| Compound | Symmetry | System | Theory | Remark | Highest phonon wavenumber at q = 0 (without LO–TO splitting) [cm^-1] |
|---|---|---|---|---|---|
| Nb2V3Al | R-3m | -1.2% biaxial strain in the (11-20) plane | r2SCAN meta-GGA | without LO-TO splitting | 469 |
| Os3As2 | P-3m1 | - | SevenNet-0 (machine-learned potential) | without LO-TO splitting | 204 |
| Ti3Se | R-3c | - | r2SCAN meta-GGA | without LO-TO splitting | 356 |
| BaSrBiSbO6 | R3 | - | LC-ωPBE | without LO-TO splitting | 756 |
| CuSn4 | Ccce | -1% uniaxial strain along [010] | r2SCAN meta-GGA | without LO-TO splitting | 153 |
| Ba2ZnAl | P4/mmm | - | HSE06 hybrid DFT | without LO-TO splitting | 165 |
| RbHgAlF6 | P312 | on the lattice of RbHgGaF6 | SevenNet-0 (machine-learned potential) | without LO-TO splitting | 516 |
| Cd3Zn2SeTe4 | R3m | - | DFT (PBEsol) | without LO-TO splitting | 193 |
| KCoS2 | R3m | - | PET-OMat-S (machine-learned potential) | without LO-TO splitting | 328 |
| RuRhCdSn | F-43m | on the lattice of RuRhZnSn | r2SCAN meta-GGA | without LO-TO splitting | 235 |
| TiVSi | P4/nmm | -1% uniaxial strain along [100] | r2SCAN meta-GGA | without LO-TO splitting | 412 |
| Sr4Te3 | R-3m | -1% uniaxial strain along [11-20] | PET-MAD-S 1.6 (machine-learned potential) | without LO-TO splitting | 160 |
| strontium orthostannate | Cmce | at 10 GPa | DFT (PBEsol) | without LO-TO splitting | 826 |
| K2MgH3F | Immm | at 4.5 GPa | r²SCAN+D4 | without LO-TO splitting | 1486 |
| InGa4P3Sb2 | R3m | - | SevenNet-l3i5 (machine-learned potential) | without LO-TO splitting | 349 |
| Sc3GaO6 | Cmc21 | at 12 GPa | r2SCAN meta-GGA | without LO-TO splitting | 755 |